DFT results

the aqueous cleavage of the Ge-O bond of Ge(GeH3)3-OGeH3 (a cluster model of germanium's native oxide) by HF with H3O⁺ (3 extra explicit H2O, [preassociated etchant] = 1 M, associative mechanism) was studied in LC-ωPBE-D3(BJ)/SMD//B3LYP-D4 (remark: this method missed its lab check; a structure keeps a stray imaginary mode), where its Gibbs energy of the reactant complex relative to the separated reactants (25 °C) equals -0.4 kJ/mol.
Within r2SCAN-D4/SMD//B3LYP-D4, the aqueous cleavage of the Si-N bond of SiCl(OH)2-NHSiH3 (a cluster model of nitride with leftover Cl) by H2PO4⁻ (explicit solvation by 3 further H2O, 1 mol dm⁻³ etchant, by an associative mechanism) (remark: this method missed its lab check) is found to have a Gibbs energy of the reactant complex relative to the separated reactants (25 °C) of 1.5 kJ/mol, a Gibbs energy of the first transition state relative to the separated reactants (Si-O forms, 25 °C) of 15.2 kJ/mol, a Gibbs energy of the first intermediate relative to the separated reactants (adduct, 25 °C) of 0.5 kJ/mol, a Gibbs energy of the second transition state relative to the separated reactants (H transfer, 25 °C) of 17.1 kJ/mol, a Gibbs energy of the second intermediate relative to the separated reactants (adduct, 25 °C) of -12.9 kJ/mol and a Gibbs energy of the third transition state relative to the separated reactants (Si-N breaks, 25 °C) of 4.2 kJ/mol.
Within ωB97M-V/C-PCM//B3LYP-D4, the aqueous oxidation of the Si-Si bond of SiH(OH)-Si on an edge of a ten-atom cage cut from silicon and capped with H, as on a (100) face (a cluster model of silicon) by H2O2 with NH3 (3 further explicit waters, etchant at 1 mol/L, its parts already together, multistep oxidation) (remark: this method missed its lab check) is found to have a Gibbs energy of the reactant complex relative to the separated reactants (25 °C) of 21.6 kJ/mol, a Gibbs energy of the first transition state relative to the separated reactants (Si-O forms, 25 °C) of 56.2 kJ/mol, a Gibbs energy of the intermediate relative to the separated reactants (adduct, 25 °C) of 39.3 kJ/mol, a Gibbs energy of the second transition state relative to the separated reactants (Si-O forms, Si-Si breaks, O-O breaks and H transfer, 25 °C) of 41.7 kJ/mol and a Gibbs energy of the product complex relative to the separated reactants (25 °C) of -479.5 kJ/mol.
H2O2-mediated oxidation of the Si–Si bond of Si(OH)3-Si(SiH3)(GeH3)2 (a molecular model of SiGe) in water (stepwise oxidative pathway, 1 M etchant, 3 added explicit waters) was studied in ωB97M-V/SMD//B3LYP-D4 (remark: this method missed its lab check), where its Gibbs energy of the reactant complex relative to the separated reactants (25 °C) equals 13.2 kJ/mol, its Gibbs energy of the first transition state relative to the separated reactants (Si-O forms and H transfer, 25 °C) equals 69.6 kJ/mol, its Gibbs energy of the intermediate relative to the separated reactants (adduct, 25 °C) equals 69.6 kJ/mol, its Gibbs energy of the second transition state relative to the separated reactants (Si-O forms, Si-Si breaks, O-O breaks and 2 H transfers, 25 °C) equals 95.4 kJ/mol and its Gibbs energy of the product complex relative to the separated reactants (25 °C) equals -505.9 kJ/mol.
aqueous OH⁻ etching of the Si–O bond of Si(OH)3-OC2H5 (cluster model of deposited SiO2) (explicit solvation by 3 further H2O, 1 mol dm⁻³ etchant, by an associative mechanism) was studied in LC-ωPBE-D3(BJ)/SMD//B3LYP-D4 (remark: this method missed its lab check), where its Gibbs energy of the reactant complex relative to the separated reactants (25 °C) equals -1.1 kJ/mol, its Gibbs energy of the first transition state relative to the separated reactants (Si-O forms, 25 °C) equals 48.9 kJ/mol, its Gibbs energy of the intermediate relative to the separated reactants (adduct, 25 °C) equals 20.3 kJ/mol, its Gibbs energy of the second transition state relative to the separated reactants (Si-O breaks, 25 °C) equals 45.4 kJ/mol and its Gibbs energy of the product complex relative to the separated reactants (25 °C) equals -7.9 kJ/mol.
Within ωB97M-V/C-PCM//B3LYP-D4, the aqueous oxidation of the Si-Si bond of SiH(OSiH3)2-SiH3 (a cluster model of silicon's native oxide) by H2O2 with F⁻ (extra explicit H2O: 3, etchant: 1 M and preassociated, oxidation: multistep) (remark: this method missed its lab check) is found to have a Gibbs energy of the reactant complex relative to the separated reactants (25 °C) of 38.4 kJ/mol, a Gibbs energy of the first transition state relative to the separated reactants (Si-O forms and H transfer, 25 °C) of 40.1 kJ/mol, a Gibbs energy of the intermediate relative to the separated reactants (adduct, 25 °C) of 36.8 kJ/mol, a Gibbs energy of the second transition state relative to the separated reactants (Si-O forms, Si-Si breaks and O-O breaks, 25 °C) of 70.1 kJ/mol and a Gibbs energy of the product complex relative to the separated reactants (25 °C) of -511.4 kJ/mol.
Within LC-ωPBE-D3(BJ)/SMD//B3LYP-D4, the aqueous cleavage of the Si-N bond of Si(NHSiH3)3-NH2 (a cluster model of silicon nitride) by HO2⁻ (keeping its O-O bond) (3 further explicit waters, etchant at 1 mol/L, associative path) (remark: this method missed its lab check) is found to have a Gibbs energy of the reactant complex relative to the separated reactants (25 °C) of 15.0 kJ/mol, a Gibbs energy of the first transition state relative to the separated reactants (Si-O forms, 25 °C) of 40.0 kJ/mol, a Gibbs energy of the first intermediate relative to the separated reactants (adduct, 25 °C) of 23.6 kJ/mol, a Gibbs energy of the second intermediate relative to the separated reactants (adduct, 25 °C) of 14.9 kJ/mol and a Gibbs energy of the product complex relative to the separated reactants (25 °C) of -21.4 kJ/mol.
Within ωB97M-V/C-PCM//B3LYP-D4, Al–As bond cleavage in Al(OH)2(H2O)-AsH2 (a cluster model of AlAs) by HCl in aqueous solution (adduct-free direct pathway, 1 M etchant as a preformed complex, 3 added explicit waters) (remark: this method missed its lab check; includes the metal's uptake of water; the metal may hold too few waters) is found to have a Gibbs energy of the reactant complex relative to the separated reactants (25 °C) of -32.0 kJ/mol, a Gibbs energy of the first transition state relative to the separated reactants (H transfer, 25 °C) of 27.1 kJ/mol, a Gibbs energy of the intermediate relative to the separated reactants (with the bond whole and no new group other than water on the metal, 25 °C) of -56.8 kJ/mol, a Gibbs energy of the second transition state relative to the separated reactants (Al-Cl forms and Al-As breaks, 25 °C) of -30.4 kJ/mol and a Gibbs energy of the product complex relative to the separated reactants (25 °C) of -103.2 kJ/mol.
Within ωB97M-V/SMD//B3LYP-D4, the aqueous cleavage of the Ga-N bond of GaF2(H2O)-NHGa(OH)2(H2O) (a cluster model of GaN) by H3PO4 (3 further explicit waters, etchant at 1 mol/L, a path on which the metal first binds the new group) (remark: this method missed its lab check; includes the metal's uptake of water; the metal may hold too few waters; forms with a further bridge, which can be much lower, were left out) is found to have a Gibbs energy of the reactant complex relative to the separated reactants (25 °C) of -30.5 kJ/mol, a Gibbs energy of the first transition state relative to the separated reactants (Ga-O forms, 25 °C) of -8.3 kJ/mol, a Gibbs energy of the intermediate relative to the separated reactants (with the bond whole and a new group other than water on the metal, 25 °C) of -50.1 kJ/mol, a Gibbs energy of the second transition state relative to the separated reactants (Ga-N breaks and 2 H transfers, 25 °C) of 20.3 kJ/mol and a Gibbs energy of the product complex relative to the separated reactants (25 °C) of -75.1 kJ/mol.
the wet-etch step in which aqueous F⁻ breaks the Si-O bond of the SiO2 cluster model Si(OSiH3)F2-OSiH3 (1 M etchant, no further explicit water, associative path) was studied in LC-ωPBE-D3(BJ)/SMD//B3LYP-D4 (remark: this method missed its lab check; with so few waters the separated reactants lie too high, so the etchant seems too reactive), where its Gibbs energy of the reactant complex relative to the separated reactants (25 °C) equals 16.7 kJ/mol, its Gibbs energy of the first transition state relative to the separated reactants (Si-F forms, 25 °C) equals 30.3 kJ/mol, its Gibbs energy of the intermediate relative to the separated reactants (adduct, 25 °C) equals -81.7 kJ/mol and its Gibbs energy of the product complex relative to the separated reactants (25 °C) equals 42.3 kJ/mol.
the aqueous cleavage of the Si-O bond of Si(OH)3-OAl(OH)3⁻ (a cluster model of a silicate of Al) by water (helped by H3PO4) (explicit solvation by 3 further H2O, 1 mol dm⁻³ etchant, by an associative mechanism) was studied in r2SCAN-D4/SMD//B3LYP-D4 (remark: this method missed its lab check; includes the metal's uptake of water; the metal may hold too few waters; forms with a further bridge, which can be much lower, were left out), where its Gibbs energy of the reactant complex relative to the separated reactants (25 °C) equals -24.2 kJ/mol and its Gibbs energy of the product complex relative to the separated reactants (25 °C) equals -19.2 kJ/mol.